Simulation summary

Task: estimate the r²SCAN result for B_Ga at the As core of the perfect 60° dislocation in gallium(III) arsenide (No. 216) (Burgers vector 1/2⟨110⟩, line along ⟨110⟩, glide plane (111), core structure: glide set, with a 5/7 ring and a single period, one defect per 16.0 Å of line).
Answer: distance from B to its nearest atom (in the bulk, charge 0) 2.17 Å, Löwdin charge of B (in the bulk, charge 0) -0.37 e and relaxation volume (in the bulk, charge 0) -21.4 Å³

Task: estimate the r²SCAN result for interstitial boron at an a-type threading edge dislocation (TED) in silicon carbide (No. 186) (4H, Burgers vector b = 1/3⟨11-20⟩, dislocation line ∥ [0001], (1-100) glide plane, most stable core found, one defect every 10.1 Å along the dislocation).
Answer: distance from B to its nearest atom (in the bulk, charge +1) 1.74 Å and Löwdin charge of B (in the bulk, charge +1) -0.25 e